| Crystal | Case | Method | Remark | lg(k/s⁻¹) for passage over the barrier from the adsorbed state at 100 °C | lg(k/s⁻¹) for passage over the barrier from the adsorbed state at 200 °C | lg(k/s⁻¹) for passage over the barrier from the adsorbed state at 300 °C | lg(k/s⁻¹) for passage over the barrier from the adsorbed state at 400 °C |
|---|---|---|---|---|---|---|---|
| α-cristobalite SiO2(101) with 4.9 single silanols per nm² | reaction O-H* + SnMe(NMe2)3 → O-Sn(NMe2)3* + CH4 (first ligand exchange), 1.63 nm² cell | transition-state theory on RPBE//r2SCAN+rVV10 | r2SCAN+rVV10 missed its lab check on barriers; a barrierless path may exist | -9.5 | -4.8 | -1.7 | 0.5 |